Calculated properties

Compound & Space group & Case & Method & out-of-plane strain ε$_⊥$ for the (0001) orientation [%] \\
\hline
Zr4Ge3Sn & P3m1 & -1.2% biaxial strain in the (0001) plane & PBEsol & 1.399 \\
K6 Se4 Zn1 & P6$_3$mc & biaxial ε$_∥$ = +1.5%, (0001) plane & r²SCAN & -1.518 \\
Ni1 Ru1 & R-3m & biaxial ε$_∥$ = +3.6%, (0001) plane & PBEsol & -2.006 \\
Al2 C3 Ta5 & R-3m & biaxial ε$_∥$ = -1%, (0001) plane & PBE & 0.690 \\
B1 Ga1 P2 & P3m1 & biaxial ε$_∥$ = +0.8%, (0001) plane & PBEsol & -0.207 \\
Re1 S3 Te1 Zr1 & P3m1 & biaxial ε$_∥$ = +1.2%, (0001) plane & PBE+D3(BJ) & -0.528 \\
B1 Ba3 O3 P1 & P6$_3$/mmc & biaxial ε$_∥$ = +2%, (0001) plane & PBEsol & -1.580 \\
Co7 Fe1 & P-6m2 & biaxial ε$_∥$ = +1.6%, (0001) plane & PBEsol & -0.988 \\
ordered Mg$_{0.625}$Zn$_{0.375}$O & R3m & biaxial ε$_∥$ = +1%, (0001) plane & PBE & -0.404 \\
ordered CdS$_{0.6}$Se$_{0.4}$ & R3m & biaxial ε$_∥$ = +1%, (0001) plane & r²SCAN & -0.894 \\
ordered FeGe$_{0.5}$Si$_{0.5}$ & P-6m2 & biaxial ε$_∥$ = +3%, (0001) plane & PBEsol & -1.911 \\
Hf1 S1 Se3 Zr1 & P3m1 & biaxial ε$_∥$ = +1.5%, (0001) plane & PBE+D3(BJ) & -0.620 \\
wurtzite CdS & P63mc & +2% biaxial strain in the (0001) plane & PBEsol & -1.932 \\
ScZnAlO4 & R3m & +1.5% biaxial strain in the (0001) plane & LDA & -1.311 \\
4H-Ge & P6$_3$/mmc & biaxial ε$_∥$ = +3%, (0001) plane & PBEsol & -1.081 \\
Ga3 In1 S1 Se3 & P3m1 & biaxial ε$_∥$ = -1.6%, (0001) plane & PBE+D3(BJ) & 1.048 \\
Al1 K1 Mo2 O8 & P-3m1 & biaxial ε$_∥$ = -1.2%, (0001) plane & PBE & 1.112 \\
hexagonal WC & - & biaxial ε$_∥$ = -1%, (0001) plane & PBE & 0.373 \\
CSi3 & P3m1 & +2.4% biaxial strain in the (0001) plane & r²SCAN & -0.768 \\
hexagonal BN & - & biaxial ε$_∥$ = +1.2%, (0001) plane & rVV10 & 0.176 \\
F12 Li2 Ti1 W1 & R-3m & biaxial ε$_∥$ = -3%, (0001) plane & PBE+D3(BJ) & 1.777 \\
Ag1 Au3 O2 & R-3m & biaxial ε$_∥$ = -0.75%, (0001) plane & PBEsol & 1.169 \\
CsVBr3 & P63/mmc & -3% biaxial strain in the (0001) plane & PBEsol & 1.028 \\
GaAl3S6 & R3 & +1.6% biaxial strain in the (0001) plane & PBE & -0.933 \\
ordered GaSe$_{0.25}$S$_{0.75}$ & P3m1 & biaxial ε$_∥$ = +3.6%, (0001) plane & PBE+D3(BJ) & -2.110 \\
Ge7 Si4 Sn3 & R3m & biaxial ε$_∥$ = -0.8%, (0001) plane & PBE & 0.309 \\
C2 Si1 Ti1 & R3m & biaxial ε$_∥$ = +1.5%, (0001) plane & PBEsol & -0.823 \\
Ti3Nb2C2N3 & R3m & +0.75% biaxial strain in the (0001) plane & PBE & -0.573 \\
Ge2InSbTe5 & P-3m1 & +0.8% biaxial strain in the (0001) plane & rev-vdW-DF2 & -0.861 \\
Al2 Ge2 La1 & P-3m1 & biaxial ε$_∥$ = -1.5%, (0001) plane & PBEsol & 1.375 \\
δ-MoN & P6$_3$mc & biaxial ε$_∥$ = +1.6%, (0001) plane & r²SCAN & -0.969 \\
Ga2 N1 P1 & P3m1 & biaxial ε$_∥$ = -1.5%, (0001) plane & PBE & 0.694 \\